According to GGA-PBE, HfZr3Se8 [C2/m] has a mean bond length between the Se site and its 4 nearest neighbours of 2.865 Å. At the GGA-PBEsol level, Zn3MgSe4 [Pm] shows a mean bond length between the Se site and its 4 nearest neighbours of 2.477 Å. At the GGA-PBEsol level, ZnCd2MgSe4 [Cm] shows a mean bond length between the Se site and its 4 nearest neighbours of 2.576 Å. At the r²SCAN level, Hg3MgSe4 [Pm] shows a mean bond length between the Se site and its 4 nearest neighbours of 2.655 Å. According to rev-vdW-DF2, Sn3GeSe4 [Cm] has a mean bond length between the Se site and its 4 nearest neighbours of 2.879 Å. At the GGA-PBEsol level, HgCd3Se4 [Pm] shows a mean bond length between the Se site and its 4 nearest neighbours of 2.639 Å. At the r²SCAN level, CaCdMg2Se4 [Cm] shows a mean bond length between the Se site and its 4 nearest neighbours of 2.666 Å. At the GGA-PBEsol level, beryllium selenate (BeSeO4) [I-4] (remark: doubtful) shows a mean bond length between the Se site and its 4 nearest neighbours of 1.661 Å. At the GGA-PBE level, AuLiSe2 [C2/c] shows a mean bond length between the Se site and its 4 nearest neighbours of 2.655 Å. According to GGA-PBEsol, ZnMgSe2 [Cm] has a mean bond length between the Se site and its 4 nearest neighbours of 2.509 Å.